Crystal, Symmetry, System, measured, Theory, Remark, Result
MgCdZn₄Se₆, #8, same cell size and shape as MgCdZn₄S₆, -, r2SCAN meta-GGA, -, mh* (harmonic average over directions) 0.400 m_e
Sc₃IrZn₂, #123, -, -, PET-OMat-S (machine-learned potential), -, softest optical mode frequency at q = 0 (negative if unstable) 92.27 cm-1
CsIn3, I-4m2, "-1.5% uniaxial strain along [001], other dimensions held", -, DFT-LDA, -, theoretical VBM–CBM gap 0.00 eV
TaSn₂, #180, -, -, HSE06 hybrid DFT, -, theoretical VBM–CBM gap 0.00 eV
MgSbTe₂Br, #12, -, -, r2SCAN meta-GGA, -, average nearest-neighbor distance at the 2-coordinate Br site 2.725 Å
MnPt₅Sb, #123, -, -, DFT-LDA, -, magnetization M 0.62 Bohr magnetons per atom
ReW₃S₄Se₄, #44, -, -, GFN1-xTB (tight binding), doubtful: it relaxed to a cell whose proportions differ from the given one's by over 8%, theoretical VBM–CBM gap 0.00 eV
NpCo2, Fd-3m, -, "ordered moment = 0.5 μB (Laves phase, polycrystal, for Np, 5 K, field-induced ferromagnetic state above 25 kOe, neutron diffraction)", r2SCAN meta-GGA, doubtful, electronic DOS in a window of about ±0.2 eV centered on the Fermi energy 1.677 states/eV per atom; spin polarization P close to the Fermi level 59.39 %; largest local spin magnetic moment μ_spin 3.348 μ_B
CeAg3As2, P-3m1, -, -, SevenNet-0 (machine-learned potential), -, cell volume per atom 20.6 A^3/atom
Nb₅Te₄, #87, applied [001]–[100] shear of +1.12%, -, r2SCAN meta-GGA, -, electronic DOS in a window of about ±0.2 eV centered on the Fermi energy 0.572 states/eV per atom; strain energy 0.545 meV atom⁻¹; shear stress 0.702 GPa
BePb₄S₃Se₂, #139, -, -, r²SCAN+rVV10+SOC, doubtful: it includes the strain energy of another functional's geometry, enthalpy of formation -0.51 eV/atom
Hf₃NbO₈, #65, +2% axial strain along [001] at fixed cross-section, -, MACE-MPA-0 (machine-learned potential), -, strain energy 5.263 meV atom⁻¹; tension-positive uniaxial stress 7.514 GPa
MnAgCuAl, #216, +2% biaxial strain parallel to (001), -, vdW-DF-cx, -, magnetization M 0.90 Bohr magnetons per atom
CaPdGa₂Ge, #107, -, -, SevenNet-0 (machine-learned potential), -, Hill shear modulus 6.99 GPa; E_Hill 20.24 GPa; single-crystal elastic constant C11 64.51 GPa; single-crystal elastic constant C12 55.44 GPa; single-crystal elastic constant C13 67.91 GPa; single-crystal elastic constant C33 111.2 GPa
Ti2RuNi2Al5, P4/mmm, -, -, r²SCAN+rVV10, -, electronic DOS in a window of about ±0.2 eV centered on the Fermi energy 0.583 states/eV per atom
TaW₅Ti, #42, -, -, MACE-MPA-0 (machine-learned potential), -, enthalpy of formation -0.04 eV/atom